Formula; Space group; Case; Method; Remark; Result
CrVMoN3; P3m1; -; GGA-PBEsol; doubtful; "density of states within about 0.2 eV of the Fermi level 0.539 states/eV per atom; spin polarisation near the Fermi level -19.77 %; shear modulus (Hill average) 142.6 GPa; Young's modulus (Hill average) 371.7 GPa; elastic constant C11 529.7 GPa; elastic constant C12 196.4 GPa"
rhombohedral VS2H; R3m; uniaxially strained by +2% along [1-100]; CHGNet 0.3.0+D3(BJ) (machine-learned potential); doubtful: it relaxed to a cell whose proportions differ from the given one's by over 8%; volume 12.4 Å³ per atom
trigonal Zr4S5Se2Te; P3m1; under an applied pressure of 4 GPa; LDA; -; calculated band gap 0.00 eV
rhombohedral yttrium titanium oxide (Y3TiO6); R3; -; r²SCAN; -; magnetic moment 0.10 μB per atom
HfCr3C2N2; R-3m; -; HISS; not the ground state; magnetic moment 1.00 μB per atom
monoclinic ordered Fe3Al2.5Ga1.5; Pm; -; SevenNet-l3i5 (machine-learned potential); -; volume 13.4 Å³ per atom
orthorhombic C2N2Te; Cmce; under an applied pressure of 4.5 GPa; HLE16; -; hole mass (harmonic mean over directions) 1.273 m_e
tetragonal Mg-Zr compound Mg5Zr3; I4/mmm; -; r²SCAN; -; density of states within about 0.2 eV of the Fermi level 0.959 states/eV per atom